r²SCAN+rVV10 gives a full inhibitor layer of (dimethylamino)trimethylsilane (bound by SiMe3(NMe2) + H* → SiC3H9* + C2H7N) on Si0.5Ge0.5(100)-(2×1) slab with one H adsorbed on each atom of the surface dimers (1.22 nm² cell, 2.4 molecules per nm²) (remark: this layer may not form) a ⟨d(Si–Ge)⟩ for bonds to the surface of 2.40 Å, a mean charge of a molecule's largest adsorbed fragment from Bader analysis of 0.28 e and a change in cell dipole moment relative to the uninhibited surface, positive with the positive end outward of 0.51 e Å.